DFT results

Ti36Al24N40 in amorphous form, melt-quenched, atoms at rest; LDA + Kubo-Greenwood on PBEsol geometries (remark: the same calculation in r2SCAN missed its lab check on glasses; the true value may be far higher, owing to localization; a learned potential made the glass); residual resistivity: 278 μΩ cm